## AlHfNiPd (P-3m1, trigonal)
GGA-PBEsol results
formation energy per atom: -0.7 eV/atom

## CaCoRh4P2 (Immm)
HSE results
remark: doubtful: it includes the strain energy of another functional's geometry
formation energy per atom: -0.7 eV/atom

## Sc2Hf3Fe (P63/mmc)
SOGGA results
formation energy per atom: 0.1 eV/atom

## As3BaW (C2/m, monoclinic)
LAK results
remark: doubtful: it includes the strain energy of another functional's geometry
formation energy per atom: -0.3 eV/atom

## Ge4Ni6SiSn (P6/mmm, hexagonal)
r²SCAN results
remark: doubtful: it includes the strain energy of another functional's geometry
formation energy per atom: -0.2 eV/atom

## Ge6Ta2Ti (C222, orthorhombic)
PET-OMat-S (machine-learned potential) results
formation energy per atom: -0.3 eV/atom

## ordered In0.5Al0.5P0.5Sb0.5 (Pmmm, orthorhombic)
PET-OMAD-S (machine-learned potential) results
formation energy per atom: 0.3 eV/atom

## AgCu3Zn4 (P4/mmm, tetragonal)
LDA results
remark: doubtful: it includes the strain energy of another functional's geometry
formation energy per atom: -0.1 eV/atom